DFT results

| Compound | Case | Method | Remark | Result |
|---|---|---|---|---|
| nitrided SiO2 on the polar faces of 4H-SiC | O atom (bonded to 3 Si at 1.75 to 1.76 Å; 4.2 Å from the defect's centre; 3.1 Å into the amorphous SiO2 from the interface at the Si face (0001) of 4H-SiC) at an O vacancy (charge +1; spin moment 1 μB; 5.4 Å into the amorphous SiO2 from the interface at the C face (000-1) of 4H-SiC) in a stack | PBEsol ΔSCF on HSE06 geometries | atoms' shifts narrowly missed their lab check; one small model of the interface; the carrier is trapped on other atoms nearby | ΔE_B^final(O 1s), screening term only, vs. the same atom without the defect -0.07 eV |
| (0001)-oriented wurtzite-phase ZnO, surface-hydroxylated to 5.6 bridging OH groups/nm² | surface O atom (bonded to H and 2 Zn; accepting an H bond from N; 0.4 Å above the adsorbate-free surface's top heavy atom) beside intact adsorbed HNMe2, coverage 0.92 per nm² | r²SCAN ΔSCF on r²SCAN+rVV10 geometries | the slab has an unscreened polarization field; a bond of the surface opens | O 1s final-state shift vs. the substrate line 1.04 eV |